DFT results

Q: What does rigid-ion Morse (force field) give for rocksalt calcium oxide (Fm-3m) (-1% biaxial strain parallel to (111))?
A: The E_strain is 1.572 meV per atom and the mean in-plane stress σ_∥ (positive = tensile) is -1.875 GPa.

Q: What does PET-OMAD-S (machine-learned potential) give for NiIr4Si2 (R-3m) (biaxially strained by +4.5% in the (0001) plane, cell otherwise fixed)?
A: The E_strain is 90.08 meV per atom and the mean in-plane stress σ_∥ (positive = tensile) is 21.22 GPa.

Task: estimate the DFT (r2SCAN) result for tantalum tetratelluride (TaTe4) (P4/mcc) (-0.8% uniaxial deformation along [001]).
Answer: E_strain 0.619 meV per atom and σ (uniaxial, tension positive) -0.816 GPa

Task: estimate the DFT (r2SCAN) result for K5RbP2 (P3m1) (+1.5% biaxial strain parallel to (0001)).
Answer: E_strain 1.898 meV per atom and mean in-plane stress σ_∥ (positive = tensile) 0.548 GPa

Q: What does PET-MAD-S 1.6 (machine-learned potential) give for CaSbO2Cl (P21/m) (-1% biaxial strain parallel to (001))?
A: The E_strain is 1.054 meV per atom and the mean in-plane stress σ_∥ (positive = tensile) is -0.885 GPa.

Task: estimate the DFT (r2SCAN) result for scheelite-type calcium molybdate (I41/a) (+3% axial strain along [110] at fixed cross-section).
Answer: E_strain 4.999 meV per atom and σ (uniaxial, tension positive) 3.862 GPa

Task: estimate the DFT (LDA) result for Zn3S2Te (I-4m2) (-0.5% uniaxial deformation along [001]).
Answer: E_strain 0.087 meV per atom and σ (uniaxial, tension positive) -0.260 GPa

Task: estimate the DFT-PBEsol result for NaCsSeF6 (P312) (biaxially strained by +2% in the (0001) plane, cell otherwise fixed).
Answer: E_strain 2.455 meV per atom and mean in-plane stress σ_∥ (positive = tensile) 0.926 GPa

Q: What does DFT (r2SCAN) give for Al2MgGeN4 (I-42m) (-1.5% biaxial strain parallel to (100))?
A: The E_strain is 4.607 meV per atom and the mean in-plane stress σ_∥ (positive = tensile) is -4.369 GPa.

Task: estimate the PET-OMat-S (machine-learned potential) result for BiTaNa2O6 (R3) (-1.6% biaxial strain parallel to (0001)).
Answer: E_strain 4.036 meV per atom and mean in-plane stress σ_∥ (positive = tensile) -3.336 GPa

Task: estimate the DFT-PBEsol result for In4NP3 (R3m) (+3% biaxial strain in the (0001) plane, other dimensions held).
Answer: E_strain 20.11 meV per atom and mean in-plane stress σ_∥ (positive = tensile) 4.428 GPa

Q: What does DFT (r2SCAN) give for BeTe (F-43m) (+1.5% uniaxial strain along [001], other dimensions held)?
A: The E_strain is 1.574 meV per atom and the σ (uniaxial, tension positive) is 1.498 GPa.

Task: estimate the r2SCAN+rVV10 result for SnSb2Te4 (R-3m) (+2.4% biaxial strain parallel to (0001)).
Answer: E_strain 8.294 meV per atom and mean in-plane stress σ_∥ (positive = tensile) 1.649 GPa

Q: What does MACE-MPA-0 (machine-learned potential) give for SnGe3 (P3m1) (-1% uniaxial deformation along [11-20])?
A: The E_strain is 0.651 meV per atom and the σ (uniaxial, tension positive) is -0.797 GPa.

Task: estimate the DFT-PBEsol result for ZnCd3SeTe3 (R3m) (-2.25% biaxial strain parallel to (10-10)).
Answer: E_strain 7.046 meV per atom and mean in-plane stress σ_∥ (positive = tensile) -1.627 GPa

Q: What does DFT (r2SCAN) give for Al2InN3 (P3m1) (+1% uniaxial deformation along [0001])?
A: The E_strain is 1.325 meV per atom and the σ (uniaxial, tension positive) is 3.705 GPa.

Task: estimate the PET-OMAD-S (machine-learned potential) result for Si4Ge3Sn (Cm) (-1% biaxial strain parallel to (001)).
Answer: E_strain 1.819 meV per atom and mean in-plane stress σ_∥ (positive = tensile) -1.230 GPa

Q: What does MEAM (force field) give for Pt4Mo (I4/m) (-1% biaxial strain parallel to (001))?
A: The E_strain is 2.751 meV per atom and the mean in-plane stress σ_∥ (positive = tensile) is -3.043 GPa.

Task: estimate the DFT (r2SCAN) result for zinc aluminum selenide (ZnAl2Se4) (I-42m) (-1% biaxial strain parallel to (110)).
Answer: E_strain 1.676 meV per atom and mean in-plane stress σ_∥ (positive = tensile) -1.139 GPa

Q: What does optB88-vdW give for BiIn4Sb3 (P-43m) (+0.8% uniaxial deformation along [001])?
A: The E_strain is 0.169 meV per atom and the σ (uniaxial, tension positive) is 0.205 GPa.

Task: estimate the PET-MAD-S 1.6 (machine-learned potential) result for sphalerite-type cadmium telluride (+1% axial strain along [111] at fixed cross-section).
Answer: E_strain 0.533 meV per atom and σ (uniaxial, tension positive) 0.537 GPa

Q: What does PET-OMAD-S (machine-learned potential) give for B19 PtMo ([010]–[001] shear strain: +2.4%)?
A: The E_strain is 3.819 meV per atom and the shear stress is 3.424 GPa.

Q: What does rVV10 give for Sn2ZrS4Se2 (P3m1) (+1.5% uniaxial deformation along [11-20])?
A: The E_strain is 1.646 meV per atom and the σ (uniaxial, tension positive) is 1.419 GPa.

Task: estimate the DFT (r2SCAN) result for HfCu2BaS4 (I222) (-1.2% uniaxial deformation along [100]).
Answer: E_strain 0.727 meV per atom and σ (uniaxial, tension positive) -0.807 GPa

Q: What does DFT-PBEsol give for Ga2Ru (Fddd) (biaxially strained by +2.25% in the (001) plane, cell otherwise fixed)?
A: The E_strain is 14.35 meV per atom and the mean in-plane stress σ_∥ (positive = tensile) is 7.554 GPa.

Task: estimate the WC result for cubic rubidium magnesium chloride (+1% biaxial strain parallel to (110)).
Answer: E_strain 1.043 meV per atom and mean in-plane stress σ_∥ (positive = tensile) 0.663 GPa

Q: What does MACE-MPA-0 (machine-learned potential) give for W (Pm-3n) (+1.2% biaxial strain in the (110) plane)?
A: The E_strain is 4.796 meV per atom and the mean in-plane stress σ_∥ (positive = tensile) is 3.934 GPa.

Task: estimate the r2SCAN+SOC result for silver aluminum telluride (AgAlTe2) (I-42d) (+1.6% axial strain along [110] at fixed cross-section).
Answer: E_strain 1.781 meV per atom and σ (uniaxial, tension positive) 1.146 GPa

Q: What does DFT-PBEsol give for AgK2SbO4 (I-4) (-1% biaxial strain parallel to (001))?
A: The E_strain is 0.678 meV per atom and the mean in-plane stress σ_∥ (positive = tensile) is -0.563 GPa.

Q: What does mBEEF give for α-PbO2-type titanium dioxide (+2.4% axial strain along [010] at fixed cross-section)?
A: The E_strain is 5.046 meV per atom and the σ (uniaxial, tension positive) is 7.079 GPa.

Q: What does GFN1-xTB (tight binding) give for 2H-WS2 (P63/mmc) (+6.75% shear strain between [0001] and [1-100]) (remark: doubtful: it relaxed to a cell whose proportions differ from the given one's by over 8%)?
A: The E_strain is 2.304 meV per atom and the shear stress is 0.377 GPa.

Q: What does rigid-ion Morse (force field) give for rutile tin dioxide (biaxially strained by +3.6% in the (110) plane, cell otherwise fixed)?
A: The E_strain is 48.20 meV per atom and the mean in-plane stress σ_∥ (positive = tensile) is 16.32 GPa.